Simulation summary

Ti$_4$AgIn$_3$ [I4/mmm] was studied in r2SCAN meta-GGA, where its Im ε$_{inter}$ at ħω = 3 eV equals 13 and its Im ε$_{inter}$ at ħω = 5 eV equals 15.
Sr$_4$Pd$_3$Ge [Pmm2] was studied in r2SCAN meta-GGA, where its Im ε$_{inter}$ at ħω = 3 eV equals 9.0 and its Im ε$_{inter}$ at ħω = 5 eV equals 3.8.
Within r2SCAN meta-GGA, Ba$_3$Ag$_4$In$_4$ [Immm] is found to have an Im ε$_{inter}$ at ħω = 0.5 eV of 82, an Im ε$_{inter}$ at ħω = 0.75 eV of 47, an Im ε$_{inter}$ at ħω = 1 eV of 32, an Im ε$_{inter}$ at ħω = 1.25 eV of 25, an Im ε$_{inter}$ at ħω = 1.5 eV of 17 and an Im ε$_{inter}$ at ħω = 2 eV of 7.6.
Within r2SCAN meta-GGA, Nb$_2$Ni$_9$Au [P4/mmm] is found to have an Im ε$_{inter}$ at ħω = 0.5 eV of 27, an Im ε$_{inter}$ at ħω = 0.75 eV of 59, an Im ε$_{inter}$ at ħω = 1 eV of 66, an Im ε$_{inter}$ at ħω = 1.25 eV of 59, an Im ε$_{inter}$ at ħω = 1.5 eV of 59 and an Im ε$_{inter}$ at ħω = 2 eV of 36.
Within r2SCAN meta-GGA, V$_2$WRu$_3$ [P4/mmm] is found to have an Im ε$_{inter}$ at ħω = 3 eV of 33 and an Im ε$_{inter}$ at ħω = 5 eV of 14.
Within r2SCAN meta-GGA, BaSrMg10 [Pmmm] is found to have an Im ε$_{inter}$ at ħω = 3 eV of 5.6 and an Im ε$_{inter}$ at ħω = 5 eV of 1.3.
Au$_5$Sn$_2$Sb$_2$ [C2/m] was studied in r2SCAN+rVV10, where its Im ε$_{inter}$ at ħω = 0.5 eV equals 90, its Im ε$_{inter}$ at ħω = 0.75 eV equals 55, its Im ε$_{inter}$ at ħω = 1 eV equals 41, its Im ε$_{inter}$ at ħω = 1.25 eV equals 36, its Im ε$_{inter}$ at ħω = 1.5 eV equals 28 and its Im ε$_{inter}$ at ħω = 2 eV equals 25.
Y4Pt3Ga16 [P4/mmm] was studied in r2SCAN meta-GGA, where its Im ε$_{inter}$ at ħω = 0.5 eV equals 45, its Im ε$_{inter}$ at ħω = 0.75 eV equals 29, its Im ε$_{inter}$ at ħω = 1 eV equals 38, its Im ε$_{inter}$ at ħω = 1.25 eV equals 35, its Im ε$_{inter}$ at ħω = 1.5 eV equals 36 and its Im ε$_{inter}$ at ħω = 2 eV equals 30.
NbPd$_6$In [P4/mmm] was studied in r2SCAN meta-GGA, where its Im ε$_{inter}$ at ħω = 3 eV equals 18 and its Im ε$_{inter}$ at ħω = 5 eV equals 6.9.
NbW$_2$Mo [Fm$\bar{3}$m] was studied in r2SCAN meta-GGA, where its Im ε$_{inter}$ at ħω = 0.5 eV equals 42, its Im ε$_{inter}$ at ħω = 0.75 eV equals 34, its Im ε$_{inter}$ at ħω = 1 eV equals 36, its Im ε$_{inter}$ at ħω = 1.25 eV equals 33, its Im ε$_{inter}$ at ħω = 1.5 eV equals 31 and its Im ε$_{inter}$ at ħω = 2 eV equals 24.
Within r2SCAN meta-GGA, LaYCoCu [Amm2] is found to have an Im ε$_{inter}$ at ħω = 0.5 eV of 74, an Im ε$_{inter}$ at ħω = 0.75 eV of 46, an Im ε$_{inter}$ at ħω = 1 eV of 36, an Im ε$_{inter}$ at ħω = 1.25 eV of 27, an Im ε$_{inter}$ at ħω = 1.5 eV of 21 and an Im ε$_{inter}$ at ħω = 2 eV of 17.
Ca$_3$CuAl$_3$ [C2/m] was studied in r2SCAN meta-GGA, where its Im ε$_{inter}$ at ħω = 0.5 eV equals 55, its Im ε$_{inter}$ at ħω = 0.75 eV equals 35, its Im ε$_{inter}$ at ħω = 1 eV equals 25, its Im ε$_{inter}$ at ħω = 1.25 eV equals 20, its Im ε$_{inter}$ at ħω = 1.5 eV equals 21 and its Im ε$_{inter}$ at ħω = 2 eV equals 13.
Within r2SCAN meta-GGA, Y$_2$Rh$_3$IrSi$_4$ [P$\bar{4}$m2] is found to have an Im ε$_{inter}$ at ħω = 3 eV of 10 and an Im ε$_{inter}$ at ħω = 5 eV of 7.6.
Within r2SCAN meta-GGA, Ba2Zn3Al5 [P-4m2] is found to have an Im ε$_{inter}$ at ħω = 3 eV of 17 and an Im ε$_{inter}$ at ħω = 5 eV of 4.4.
Ba$_2$Mg$_3$Ga$_2$ [C2/m] was studied in r2SCAN meta-GGA, where its Im ε$_{inter}$ at ħω = 0.5 eV equals 28, its Im ε$_{inter}$ at ħω = 0.75 eV equals 29, its Im ε$_{inter}$ at ħω = 1 eV equals 24, its Im ε$_{inter}$ at ħω = 1.25 eV equals 19, its Im ε$_{inter}$ at ħω = 1.5 eV equals 17 and its Im ε$_{inter}$ at ħω = 2 eV equals 20.
Y$_3$AgAu$_2$In$_3$ [P$\bar{6}$2m] was studied in r2SCAN meta-GGA, where its Im ε$_{inter}$ at ħω = 0.5 eV equals 14, its Im ε$_{inter}$ at ħω = 0.75 eV equals 16, its Im ε$_{inter}$ at ħω = 1 eV equals 45, its Im ε$_{inter}$ at ħω = 1.25 eV equals 46, its Im ε$_{inter}$ at ħω = 1.5 eV equals 29 and its Im ε$_{inter}$ at ħω = 2 eV equals 22.
Within r2SCAN meta-GGA, VAl$_8$ [I4/mmm] is found to have an Im ε$_{inter}$ at ħω = 0.5 eV of 184, an Im ε$_{inter}$ at ħω = 0.75 eV of 124, an Im ε$_{inter}$ at ħω = 1 eV of 89, an Im ε$_{inter}$ at ħω = 1.25 eV of 67, an Im ε$_{inter}$ at ħω = 1.5 eV of 58 and an Im ε$_{inter}$ at ħω = 2 eV of 41.
Within r2SCAN meta-GGA, Hf$_2$MoAg [P4/mmm] is found to have an Im ε$_{inter}$ at ħω = 0.5 eV of 62, an Im ε$_{inter}$ at ħω = 0.75 eV of 33, an Im ε$_{inter}$ at ħω = 1 eV of 24, an Im ε$_{inter}$ at ħω = 1.25 eV of 21, an Im ε$_{inter}$ at ħω = 1.5 eV of 18 and an Im ε$_{inter}$ at ħω = 2 eV of 16.
Ba$_3$In$_3$Al$_2$ [Cmcm] was studied in r2SCAN meta-GGA, where its Im ε$_{inter}$ at ħω = 0.5 eV equals 27, its Im ε$_{inter}$ at ħω = 0.75 eV equals 21, its Im ε$_{inter}$ at ħω = 1 eV equals 23, its Im ε$_{inter}$ at ħω = 1.25 eV equals 23, its Im ε$_{inter}$ at ħω = 1.5 eV equals 23 and its Im ε$_{inter}$ at ħω = 2 eV equals 23.
Ca$_2$InSbN [P4/mmm] was studied in r2SCAN meta-GGA, where its Im ε$_{inter}$ at ħω = 0.5 eV equals 2.3, its Im ε$_{inter}$ at ħω = 0.75 eV equals 3.9, its Im ε$_{inter}$ at ħω = 1 eV equals 6.6, its Im ε$_{inter}$ at ħω = 1.25 eV equals 11, its Im ε$_{inter}$ at ħω = 1.5 eV equals 9.7 and its Im ε$_{inter}$ at ħω = 2 eV equals 12.
Sc2Co2Sn [Immm] was studied in r2SCAN meta-GGA, where its Im ε$_{inter}$ at ħω = 0.5 eV equals 45, its Im ε$_{inter}$ at ħω = 0.75 eV equals 38, its Im ε$_{inter}$ at ħω = 1 eV equals 29, its Im ε$_{inter}$ at ħω = 1.25 eV equals 27, its Im ε$_{inter}$ at ħω = 1.5 eV equals 27 and its Im ε$_{inter}$ at ħω = 2 eV equals 19.
YCu$_5$Au$_7$ [Imm2] was studied in r2SCAN meta-GGA, where its Im ε$_{inter}$ at ħω = 0.5 eV equals 126, its Im ε$_{inter}$ at ħω = 0.75 eV equals 90, its Im ε$_{inter}$ at ħω = 1 eV equals 50, its Im ε$_{inter}$ at ħω = 1.25 eV equals 27, its Im ε$_{inter}$ at ħω = 1.5 eV equals 18 and its Im ε$_{inter}$ at ħω = 2 eV equals 11.
Within r2SCAN meta-GGA, Hf$_6$NiRh$_5$ [Immm] is found to have an Im ε$_{inter}$ at ħω = 0.5 eV of 138, an Im ε$_{inter}$ at ħω = 0.75 eV of 61, an Im ε$_{inter}$ at ħω = 1 eV of 25, an Im ε$_{inter}$ at ħω = 1.25 eV of 13, an Im ε$_{inter}$ at ħω = 1.5 eV of 12 and an Im ε$_{inter}$ at ħω = 2 eV of 8.8.
Within r2SCAN meta-GGA, Y$_2$PdPt$_3$Ga$_4$ [P$\bar{4}$m2] is found to have an Im ε$_{inter}$ at ħω = 3 eV of 7.8 and an Im ε$_{inter}$ at ħω = 5 eV of 6.9.